Simulation summary

When HfOsP (P-62m) is calculated with LAK (remark: not checked against measurements; the lattice has imaginary phonons at 295 K in one or more functionals), the total Fermi surface area, summed over both spins is 18.7 Å⁻², the ⟨v_F⟩ is 3.55 ×10⁵ m/s and the Fermi-level DOS per atom is 0.639 states/(eV atom).